diffusion of the interstitial N along the Σ3 (111)[1-10] symmetric tilt grain boundary in CsCl-type RuAl
functional: DFT-PBEsol
remark: not checked against measurements
segregation energy referenced to the identical defect in bulk RuAl (negative values favor segregation): 0.20 eV